Compound, Symmetry, System, Theory, Remark, Result
InGaZnO4, P2/m, "Li on Zn's site next to a vacancy of O, an ordered alloy", hybrid DFT (HSE06), -, transition level above valence band (+1/-1) 2.86 eV; transition level below conduction band (+1/-1) 0.12 eV
m-HfO₂, -, Sr_Hf center, PBE0, the host may rearrange around Sr_Hf(+1); the host may rearrange around Sr_Hf(0), transition level above valence band (+1/0) 0.97 eV
ZrCuSiAs-type LaZnAsO, P4/nmm, Hᵢ center, r2SCAN with HSE06 band edges, -, transition level above valence band (+1/-1) 0.82 eV; transition level below conduction band (+1/-1) 0.48 eV
SrMgGe, Pnma, V_Ge center, r2SCAN with HSE06 band edges, -, transition level above valence band (+2/+1) 0.10 eV; transition level below conduction band (+2/+1) 0.29 eV; transition level above valence band (+1/0) 0.34 eV; transition level below conduction band (+1/0) 0.06 eV